At the CHGNet 0.3.0 (machine-learned potential) level, ordered Cd0.5Zn0.5O [Cm, No. 8] ((001) biaxial strain, ε = +1.5%) shows a strain energy per atom of 2.186 meV/atom and a mean in-plane normal stress in the tension-positive convention of 1.616 GPa.